DFT results

When tetragonal AlSc6N7 (No. 139) is calculated with GGA-PBEsol, the shear modulus (Hill average) is 166.5 GPa, the Young's modulus (Hill average) is 396.9 GPa, the elastic constant C11 is 438.6 GPa, the elastic constant C12 is 85.09 GPa, the elastic constant C13 is 115.4 GPa and the elastic constant C33 is 422.7 GPa. When monoclinic GaIn3TeSe2S (No. 6) is calculated with PET-MAD-S 1.6 (machine-learned potential), the shear modulus (Hill average) is 17.52 GPa, the Young's modulus (Hill average) is 42.83 GPa, the highest zone-centre vibration of the computed cell is 315.8 cm⁻¹, the energy of mixing from In3GaTeS3 and In3GaTeSe3 in the Pm structure is 0.485 meV/atom, the Poisson's ratio (Hill average) is 0.222 and the longitudinal speed of sound in a polycrystal is 2.970 km/s. We ran PET-MAD-S 1.6 (machine-learned potential) on tetragonal Cd2RbCsSb2 (No. 99) and found that its shear modulus (Hill average) is 11.35 GPa, its Young's modulus (Hill average) is 28.44 GPa, its elastic constant C11 is 41.31 GPa, its elastic constant C12 is 8.18 GPa, its elastic constant C13 is 11.76 GPa and its elastic constant C33 is 28.11 GPa. When tetragonal Al5P2As2Sb (No. 119) is calculated with GGA-PBEsol, the shear modulus (Hill average) is 38.83 GPa, the Young's modulus (Hill average) is 98.93 GPa, the elastic constant C11 is 133.5 GPa, the elastic constant C12 is 31.05 GPa and the elastic constant C13 is 55.16 GPa. We ran GGA-PBEsol on orthorhombic SnSr2Te3Se (No. 40) and found that its shear modulus (Hill average) is 14.41 GPa, its Young's modulus (Hill average) is 36.96 GPa, its Poisson's ratio (Hill average) is 0.283, its longitudinal speed of sound in a polycrystal is 3.021 km/s and its transverse speed of sound in a polycrystal is 1.663 km/s. When tetragonal PbSiS4 (No. 82) is calculated with PET-OMat-S (machine-learned potential), the shear modulus (Hill average) is 7.51 GPa, the Young's modulus (Hill average) is 18.64 GPa, the elastic constant C11 is 23.13 GPa, the elastic constant C12 is -0.35 GPa, the elastic constant C13 is 12.02 GPa and the elastic constant C33 is 20.78 GPa. We ran SevenNet-l3i5 (machine-learned potential) on rhombohedral SnIn3Ge2Sb3 (No. 146) and found that its shear modulus (Hill average) is 11.42 GPa, its Young's modulus (Hill average) is 30.67 GPa, its highest zone-centre vibration of the computed cell is 123.2 cm⁻¹, its energy of mixing from InSnSb and InGeSb in the P3m1 structure is 5.939 meV/atom, its Poisson's ratio (Hill average) is 0.344 and its longitudinal speed of sound in a polycrystal is 2.754 km/s. We ran GGA-PBEsol on tetragonal AuCs5O2Se (No. 123) and found that its shear modulus (Hill average) is 8.25 GPa, its Young's modulus (Hill average) is 21.98 GPa, its elastic constant C11 is 37.76 GPa, its elastic constant C12 is 8.52 GPa and its elastic constant C13 is 13.86 GPa. We ran DFT-LDA on tetragonal HgAt2 (No. 137) and found that its shear modulus (Hill average) is 6.64 GPa, its Young's modulus (Hill average) is 17.82 GPa, its elastic constant C11 is 34.38 GPa, its elastic constant C12 is 9.54 GPa and its elastic constant C13 is 15.78 GPa. We ran MACE-MPA-0 (machine-learned potential) on trigonal YLi2NaP2 (No. 164) and found that its shear modulus (Hill average) is 42.34 GPa, its Young's modulus (Hill average) is 99.92 GPa, its elastic constant C11 is 129.6 GPa, its elastic constant C12 is 32.32 GPa, its elastic constant C13 is 25.95 GPa and its elastic constant C33 is 66.25 GPa. When hexagonal Pd5Pt (No. 187) is calculated with EAM (force field), the shear modulus (Hill average) is 54.64 GPa, the Young's modulus (Hill average) is 150.8 GPa, the elastic constant C11 is 309.8 GPa, the elastic constant C12 is 188.6 GPa, the elastic constant C13 is 144.0 GPa and the elastic constant C33 is 308.7 GPa. We ran PET-OMAD-S (machine-learned potential) on Cd3ZnS3Te (R3m) and found that its shear modulus (Hill average) is 18.53 GPa, its Young's modulus (Hill average) is 50.14 GPa, its elastic constant C11 is 84.14 GPa, its elastic constant C12 is 42.01 GPa, its elastic constant C13 is 41.26 GPa and its elastic constant C33 is 94.54 GPa. When cubic InIrHfMg (No. 216) is calculated with PET-OMAD-S (machine-learned potential), the shear modulus (Hill average) is 41.21 GPa, the Young's modulus (Hill average) is 112.7 GPa, the elastic constant C11 is 157.6 GPa, the elastic constant C12 is 134.0 GPa, the elastic constant C44 is 88.56 GPa and the Poisson's ratio (Hill average) is 0.368. When cubic ordered Na0.5Li1.5O (No. 224) is calculated with DFT-LDA, the shear modulus (Hill average) is 19.76 GPa, the Young's modulus (Hill average) is 54.72 GPa, the highest zone-centre vibration of the computed cell is 599.6 cm⁻¹ and the Poisson's ratio (Hill average) is 0.385. When tetragonal KN3 (No. 123) is calculated with SevenNet-l3i5+D3(BJ) (machine-learned potential), the shear modulus (Hill average) is 6.78 GPa, the Young's modulus (Hill average) is 18.78 GPa, the elastic constant C11 is 44.68 GPa, the elastic constant C12 is 13.68 GPa, the elastic constant C13 is 13.94 GPa and the elastic constant C33 is 79.56 GPa. When monoclinic Zn4HgSeTe4 (No. 8) is calculated with PET-OMAD-S (machine-learned potential), the shear modulus (Hill average) is 20.10 GPa, the Young's modulus (Hill average) is 52.95 GPa, the Poisson's ratio (Hill average) is 0.317, the longitudinal speed of sound in a polycrystal is 3.465 km/s, the transverse speed of sound in a polycrystal is 1.794 km/s and the elastic Debye temperature is 197.0 K. We ran r²SCAN on HfGe3O8 (Cmmm) and found that its shear modulus (Hill average) is 132.8 GPa, its Young's modulus (Hill average) is 336.9 GPa, its Poisson's ratio (Hill average) is 0.269, its longitudinal speed of sound in a polycrystal is 7.651 km/s and its transverse speed of sound in a polycrystal is 4.303 km/s. We ran MACE-MPA-0 (machine-learned potential) on NbV3Au4Al4 (C2/m) (remark: not the ground state) and found that its shear modulus (Hill average) is 46.27 GPa, its Young's modulus (Hill average) is 124.4 GPa, its highest zone-centre vibration of the computed cell is 273.8 cm⁻¹, its energy of mixing from NbAuAl and VAuAl in the P63/mmc structure is 3.451 meV/atom, its Poisson's ratio (Hill average) is 0.344 and its longitudinal speed of sound in a polycrystal is 4.394 km/s. When monoclinic Y4GaInP6 (No. 8) is calculated with MACE-MPA-0 (machine-learned potential) (remark: doubtful: the cell is unstable against strain in DFT), the shear modulus (Hill average) is 19.01 GPa, the Young's modulus (Hill average) is 51.58 GPa, the Poisson's ratio (Hill average) is 0.356, the longitudinal speed of sound in a polycrystal is 4.733 km/s, the transverse speed of sound in a polycrystal is 2.236 km/s and the elastic Debye temperature is 251.5 K. When trigonal ordered MoAs0.25P1.75 (No. 156) is calculated with PET-OMAD-S (machine-learned potential), the shear modulus (Hill average) is 64.61 GPa, the Young's modulus (Hill average) is 167.9 GPa, the highest zone-centre vibration of the computed cell is 518.9 cm⁻¹, the energy of mixing from MoAs2 and MoP2 in the P-6m2 structure is 2.729 meV/atom, the Poisson's ratio (Hill average) is 0.299 and the longitudinal speed of sound in a polycrystal is 6.252 km/s. We ran MACE-MPA-0 (machine-learned potential) on cubic Rh6Gd2BC (No. 225) and found that its shear modulus (Hill average) is 67.23 GPa, its Young's modulus (Hill average) is 179.3 GPa, its elastic constant C11 is 285.4 GPa, its elastic constant C12 is 127.1 GPa, its elastic constant C44 is 60.30 GPa and its Poisson's ratio (Hill average) is 0.334. We ran SevenNet-l3i5 (machine-learned potential) on tetragonal Rh2SrB2N (No. 139) and found that its shear modulus (Hill average) is 52.26 GPa, its Young's modulus (Hill average) is 141.2 GPa, its elastic constant C11 is 205.8 GPa, its elastic constant C12 is 153.2 GPa, its elastic constant C13 is 120.1 GPa and its elastic constant C33 is 228.8 GPa. When orthorhombic Zn3CaMgTe5 (No. 44) is calculated with SevenNet-l3i5 (machine-learned potential), the shear modulus (Hill average) is 12.18 GPa, the Young's modulus (Hill average) is 32.89 GPa, the Poisson's ratio (Hill average) is 0.351, the longitudinal speed of sound in a polycrystal is 3.433 km/s, the transverse speed of sound in a polycrystal is 1.646 km/s and the elastic Debye temperature is 171.5 K. When PbSi8C (R3m) is calculated with PET-OMat-S (machine-learned potential), the shear modulus (Hill average) is 28.84 GPa, the Young's modulus (Hill average) is 76.83 GPa, the elastic constant C11 is 113.0 GPa, the elastic constant C12 is 44.52 GPa, the elastic constant C13 is 65.57 GPa and the elastic constant C33 is 112.0 GPa.